formula, symmetry, functional, result, expt.
Al2TeSe2, I41md, HSE, calculated least direct gap 3.39 eV; calculated band gap with spin-orbit coupling 3.13 eV, -
GaTi2Nb3O13, P2/m, HSE, calculated least direct gap 3.87 eV, -
AgAlGeS4, I-4, HSE, calculated least direct gap 3.54 eV; calculated band gap with spin-orbit coupling 3.13 eV; density 3.55 g/cm³; energy above competing phases 16 meV/atom, -
MgCdGe2N4, P2_1, HSE06+D3, calculated least direct gap 3.27 eV; calculated band gap with spin-orbit coupling 3.21 eV; density 5.81 g/cm³; energy above competing phases 24 meV/atom, -
SnGeP4N8, Pc, HSE, calculated least direct gap 3.85 eV; calculated band gap with spin-orbit coupling 3.69 eV, -
InAl3P4, Pmn2_1, HSE, calculated least direct gap 2.59 eV, -
Ca3P2, Ia-3, HSE, calculated least direct gap 2.58 eV, -
Cu2GaBTe4, I-4, HSE, calculated least direct gap 1.91 eV, -
FeOCl-type TiOCl, -, HSE, calculated least direct gap 2.37 eV; density 2.84 g/cm³; energy above competing phases -70 meV/atom, "band gap = 1.8 eV (bulk), density = 3.14 g/cm³ (orthorhombic)"
SrCdB8O14, Pm, HSE, calculated least direct gap 5.61 eV, -
CaZn3Al2Ta2O12, Pn-3, HSE, calculated least direct gap 5.64 eV, -
Zn3Sn3Sb6O16, Pccm, HSE, calculated least direct gap 2.44 eV, -
PbLa2ZrO7, Imma, HSE, calculated least direct gap 3.54 eV, -
B4C, Cm, HSE, calculated least direct gap 4.14 eV, "B4C (rhombohedral, R-3m): band gap = 2.1 eV (298 K, listed as direct)"
keutschite (AgCu2AsS4), -, HSE, calculated least direct gap 1.46 eV; calculated band gap with spin-orbit coupling 1.45 eV; density 4.60 g/cm³; energy above competing phases 0 meV/atom, -
Na3PoF, Pm-3m, HSE, calculated least direct gap 2.61 eV; calculated band gap with spin-orbit coupling 1.79 eV, -
Ra2CdO3, Pnma, HSE, calculated least direct gap 2.96 eV; calculated band gap with spin-orbit coupling 2.90 eV, -
WMo2Te6, Cmcm, HSE, calculated least direct gap 1.37 eV; calculated band gap with spin-orbit coupling 1.01 eV, -
Li8Sr8Mg2Ga8Al13SiN31, P1, r²SCAN, calculated least direct gap 2.74 eV, -
RbScTeS, R-3m, HSE, calculated least direct gap 1.34 eV; calculated band gap with spin-orbit coupling 0.50 eV, -
orthorhombic Ba2SiO4, -, HSE, calculated least direct gap 6.42 eV; density 5.43 g/cm³; energy above competing phases -67 meV/atom, density = 5.4 g/cm³
MgBe3Se4, Pm, r2SCAN+rVV10, calculated least direct gap 3.75 eV, -
Na2MgGeO4, C222_1, HSE, calculated least direct gap 5.00 eV; density 3.13 g/cm³; energy above competing phases 7 meV/atom, -
Na2Ga2ThSi3O12, I41/acd, HSE, calculated least direct gap 5.88 eV, -